At the PBEsol level, Na substituting for Si in beta-MoSi2 (P6222) (1 in 18) shows a substitution energy of 3.10 eV.
According to r2SCAN+rVV10, Al substituting for Zn (next to 4 Au and 4 Rh) in Rh3AuZn4 (Pmmm) (1 in 16) has a substitution energy of -1.06 eV.
At the PBEsol level, a Li atom occupying a Zn lattice site (next to 1 S and 3 Se) in MgZnSSe (Cm) (site fraction 1/8) shows a substitution energy of 0.48 eV.
According to r2SCAN, a Mo atom occupying a W lattice site in NbW3CN3 (P-6m2) (site fraction 1/9) has a substitution energy of -0.36 eV.
At the PBEsol level, a Ga atom occupying a B lattice site in VW2B2 (P4/mbm) (site fraction 1/12) shows a substitution energy of 2.99 eV.
According to r2SCAN, Ge substituting for Si in TiTa2Si2 (P4/mbm) (1 in 12) has a substitution energy of 0.66 eV.
At the r2SCAN+D3(BJ) level, a Re atom occupying a Ti lattice site in ZrTiSe4 (P2/m) (site fraction 1/4) shows a substitution energy of 3.65 eV.
According to optB88-vdW, P substituting for N in Ba3NF3 (P21/m) (1 in 4) (remark: doubtful: it includes the strain energy of another functional's geometry) has a substitution energy of 0.44 eV.
At the LDA level, a Pt atom occupying a Cu lattice site in Y2AuCuSi2 (P-6m2) (site fraction 1/4) (remark: doubtful: it includes the strain energy of another functional's geometry) shows a substitution energy of -1.54 eV.
According to r2SCAN, a S atom occupying a N lattice site in CrMo2CN2 (P-6m2) (site fraction 1/8) (remark: doubtful: the cells may be in different spin or electronic states, so their differences needn't come from the stated change) has a substitution energy of 0.44 eV.
According to HSE06, a F atom occupying an O lattice site (site 1 of 4) in Sc2PbZrO6 (Pmn21) (site fraction 1/24) has a substitution energy of 1.14 eV.
According to r2SCAN, a S atom occupying a B lattice site in BaIrRhB2 (I-4m2) (site fraction 1/10) has a substitution energy of -0.51 eV.
At the LDA level, a Te atom occupying a P lattice site (site 1 of 2) in In2NP (P3m1) (site fraction 1/8) (remark: doubtful: it includes the strain energy of another functional's geometry) shows a substitution energy of 0.46 eV.
At the PBEsol level, an Al atom occupying a Sn lattice site in Nb5Sn (C2/m) (site fraction 1/4) shows a substitution energy of 0.07 eV.
At the TPSS level, an O atom occupying a N lattice site (site 2 of 6) in ScGaAl4N6 (P3m1) (site fraction 1/24) (remark: doubtful: it includes the strain energy of another functional's geometry) shows a substitution energy of -0.97 eV.
At the optB86b-vdW level, a Hg atom occupying an In lattice site in Mg5PdIn (P4/mmm) (site fraction 1/4) (remark: doubtful: it includes the strain energy of another functional's geometry) shows a substitution energy of -0.22 eV.
At the HSE06 level, an Ag atom occupying a Mg lattice site in half-Heusler MgNiSb (site fraction 1/8) shows a substitution energy of 1.44 eV.
At the PET-MAD-S 1.6 (machine-learned potential) level, a Sb atom occupying a Se lattice site (site 2 of 3) in Ge4SSe3 (Pc) (site fraction 1/12) (remark: doubtful: it includes the strain energy of another functional's geometry) shows a substitution energy of 1.59 eV.
According to r2SCAN+D3(BJ)-ATM, an As atom occupying a Se lattice site (site 3 of 3) in Ta2PdSe6 (C2/m) (site fraction 1/30) has a substitution energy of 1.43 eV.
According to MACE-MPA-0 (machine-learned potential), a Zn atom occupying a Pt lattice site (next to 2 Al, 4 Pt, 4 Sc and 1 Si) in Sc2Pt4AlSi (Amm2) (site fraction 1/24) has a substitution energy of 1.36 eV.
According to MACE-MPA-0+D3(BJ) (machine-learned potential), an In atom occupying a Ga lattice site (site 2 of 3) in Ga2AlSb3 (Pmm2) (site fraction 1/8) has a substitution energy of 0.21 eV.
According to PBEsol, an In atom occupying a Ni lattice site in Sr3NiIrO6 (R-3c) (site fraction 1/4) (remark: doubtful) has a substitution energy of -2.14 eV.
According to PBEsol, a Cl atom occupying a Se lattice site (site 2 of 5) in Zn7Se5Te2 (R3m) (site fraction 1/15) (remark: doubtful: it relaxed to a cell whose proportions differ from the given one's by over 8%) has a substitution energy of 1.05 eV.
At the PET-MAD-S 1.6 (machine-learned potential) level, an In atom occupying a Sn lattice site (site 1 of 2) in Au4Hf2ZrSn4 (Fmm2) (site fraction 1/12) shows a substitution energy of 0.18 eV.